The reaction H2 → H* + H* (on the surface's metal atoms) on (110)-oriented Mo with a (2×1) superstructure of O in threefold hollows (one O per two surface Mo atoms) (1.12 nm² supercell, gas pressure 10 Pa) was studied in transition-state theory on rev-vdW-DF2//r2SCAN+rVV10 (remark: r2SCAN+rVV10 missed its lab check on barriers; assumes that the H is carried off), where its log10 of the site-normalized net reaction rate in s⁻¹ at 150 °C, with competing channels neglected equals 2.7, its log10 of the site-normalized net reaction rate in s⁻¹ at 250 °C, with competing channels neglected equals 2.7, its log10 of the site-normalized net reaction rate in s⁻¹ at 350 °C, with competing channels neglected equals 2.7 and its log10 of the site-normalized net reaction rate in s⁻¹ at 450 °C, with competing channels neglected equals 2.7.
The reaction [C6H4N3]* + Ru(tmm)(CO)3 → [C6H4N3]Ru(tmm)(CO)2* + CO (Ru(tmm)(CO)3 = tricarbonyl(trimethylenemethane)ruthenium) at a full inhibitor layer of benzotriazole (bound by benzotriazole + NH2* → C6H4N3* + NH3; 3.4 per nm²), less one molecule per cell, on a-Si₃N₄ with an areal density of 4.3 per nm² for NH₂ and 4.3 per nm² for NH (1.16 nm² supercell, gas pressure 10 Pa) was studied in transition-state theory on HSE06-D3(BJ)//r2SCAN+rVV10 (remark: not checked against measurements; from a constrained structure, not a true saddle; its edge-sharing tetrahedra may be unusually reactive; one patch of a glass that a learned potential made; the slab has a lower form; with estimated vibrations), where its log10 of the site-normalized net reaction rate in s⁻¹ at 150 °C, with competing channels neglected equals -16.5, its log10 of the site-normalized net reaction rate in s⁻¹ at 250 °C, with competing channels neglected equals -13.4 and its log10 of the site-normalized net reaction rate in s⁻¹ at 350 °C, with competing channels neglected equals -11.3.
The reaction O-H* + Ru(C6H6)(chd) → O-Ru(C6H6)(chd·H)* (Ru(C6H6)(chd) = (benzene)(1,3-cyclohexadiene)ruthenium) at a full inhibitor layer of (dimethylamino)trimethylsilane (bound by SiMe3(NMe2) + H* → SiC3H9* + C2H7N; 2.8 per nm²) on amorphous SiO₂ surface with an OH density of 4.1 nm⁻² (1.45 nm² supercell, gas pressure 10 Pa) was studied in transition-state theory on rev-vdW-DF2//r2SCAN+rVV10 (remark: not checked against measurements; a spectator ligand has slipped on or left its metal; one patch of a glass that a learned potential made; the product can fall back, so it assumes a further step that takes 1 s; the slab has a lower form; with estimated vibrations), where its log10 of the site-normalized net reaction rate in s⁻¹ at 150 °C, with competing channels neglected equals -47.4, its log10 of the site-normalized net reaction rate in s⁻¹ at 250 °C, with competing channels neglected equals -41.3 and its log10 of the site-normalized net reaction rate in s⁻¹ at 350 °C, with competing channels neglected equals -37.1.
The reaction O-H* + Ru(tmm)(CO)3 → O-Ru(CO)3(tmm·H)* (Ru(tmm)(CO)3 = tricarbonyl(trimethylenemethane)ruthenium) at a full inhibitor layer of acetic acid (bound by AcOH + OH* → C2H3O2* + H2O; 6.7 per nm²), less one molecule per cell, on amorphous HfO₂ surface with an OH density of 6.7 nm⁻² (1.19 nm² supercell, gas pressure 10 Pa) was studied in transition-state theory on HSE06-D3(BJ)//r2SCAN+rVV10 (remark: not checked against measurements; a surface atom is drawn up, over an unknown barrier; an unconfirmed saddle; one patch of a glass that a learned potential made; the product can fall back, so it assumes a further step that takes 1 s; with estimated vibrations), where its log10 of the site-normalized net reaction rate in s⁻¹ at 150 °C, with competing channels neglected equals -24.4, its log10 of the site-normalized net reaction rate in s⁻¹ at 250 °C, with competing channels neglected equals -22.5 and its log10 of the site-normalized net reaction rate in s⁻¹ at 350 °C, with competing channels neglected equals -21.2.
The reaction Hf(NMe2)4 → C8H23HfN4* + H* (by C-H scission; Hf(NMe2)4 = tetrakis(dimethylamido)hafnium) at a full inhibitor layer of pyridine (bound by pyridine → pyridine*; 2.5 per nm²), less one molecule per cell, on bare Ru(0001) (1.57 nm² cell, gas at 10 Pa) was studied in transition-state theory on rev-vdW-DF2//r2SCAN+rVV10 (remark: not checked against measurements; assumes that the H is carried off; other bonds change too; the inhibitors move aside, over an unknown barrier; with estimated vibrations), where its log10 of the site-normalized net reaction rate in s⁻¹ at 150 °C, with competing channels neglected equals 3.2, its log10 of the site-normalized net reaction rate in s⁻¹ at 250 °C, with competing channels neglected equals 1.3 and its log10 of the site-normalized net reaction rate in s⁻¹ at 350 °C, with competing channels neglected equals 0.1.
Within transition-state theory on rev-vdW-DF2//r2SCAN+rVV10, the reaction MeSO3H → CH3O3S* + H* (by C-H scission; MeSO3H = methanesulfonic acid) on bare W(110) (1.13 nm² cell, gas at 10 Pa) (remark: this method missed its lab check on sticking probabilities; a lower path may exist; a lower, reacted state exists; assumes that the H is carried off; with estimated vibrations) is found to have a log10 of the site-normalized net reaction rate in s⁻¹ at 150 °C, with competing channels neglected of 4.2, a log10 of the site-normalized net reaction rate in s⁻¹ at 250 °C, with competing channels neglected of 3.4, a log10 of the site-normalized net reaction rate in s⁻¹ at 350 °C, with competing channels neglected of 2.8 and a log10 of the site-normalized net reaction rate in s⁻¹ at 450 °C, with competing channels neglected of 2.3.
Within transition-state theory on rev-vdW-DF2//r2SCAN+rVV10, the reaction [C6H7N]* + Ru(tmm)(CO)3 → [C6H7N]Ru(tmm)(CO)2* + CO (Ru(tmm)(CO)3 = tricarbonyl(trimethylenemethane)ruthenium) at a full inhibitor layer of aniline (bound by aniline → aniline*; 1.8 per nm²) on bare Pt(111) (1.67 nm² cell, gas at 10 Pa) (remark: not checked against measurements; a spectator ligand has slipped on or left its metal; an unconfirmed saddle; the product can fall back, so it assumes a further step that takes 1 s; the separated products may be too high; with estimated vibrations) is found to have a log10 of the site-normalized net reaction rate in s⁻¹ at 150 °C, with competing channels neglected of -1.5, a log10 of the site-normalized net reaction rate in s⁻¹ at 250 °C, with competing channels neglected of -1.3 and a log10 of the site-normalized net reaction rate in s⁻¹ at 350 °C, with competing channels neglected of -2.2.
The reaction [C2H5O]* + MoF6 → F* + [C2H5O]MoF5 at a full inhibitor layer of ethanol (bound by EtOH → C2H5O* + ½ H2; 6.7 per nm²) on bare TiN(100) (1.78 nm² cell, gas at 10 Pa) was studied in transition-state theory on rev-vdW-DF2//r2SCAN+rVV10 (remark: not checked against measurements; each molecule is taken to wait as the bound ion; from a constrained structure, not a true saddle; its electronic state is in doubt; other bonds change too; the adsorbed precursor is ionized, so this holds only at about one per cell; with estimated vibrations), where its log10 of the site-normalized net reaction rate in s⁻¹ at 250 °C, with competing channels neglected equals -5.6, its log10 of the site-normalized net reaction rate in s⁻¹ at 400 °C, with competing channels neglected equals -4.4 and its log10 of the site-normalized net reaction rate in s⁻¹ at 550 °C, with competing channels neglected equals -3.7.
Within transition-state theory on ωB97M-V//r2SCAN+rVV10, the reaction O-H* + AlMe2(OiPr) → O-AlMe(OiPr)* + CH4 (AlMe2(OiPr) = isopropoxodimethylaluminium) at a full inhibitor layer of bis(dimethylamino)dimethylsilane (bound by SiMe2(NMe2)2 + H* → SiC4H12N* + C2H7N; 1.8 per nm²), less one molecule per cell, on amorphous Al₂O₃ surface with an OH density of 7.2 nm⁻² (1.11 nm² supercell, gas pressure 10 Pa) (remark: not checked against measurements; one patch of a glass that a learned potential made; the slab has a lower form; with estimated vibrations) is found to have a log10 of the site-normalized net reaction rate in s⁻¹ at 150 °C, with competing channels neglected of 4.4, a log10 of the site-normalized net reaction rate in s⁻¹ at 250 °C, with competing channels neglected of 4.3 and a log10 of the site-normalized net reaction rate in s⁻¹ at 350 °C, with competing channels neglected of 4.3.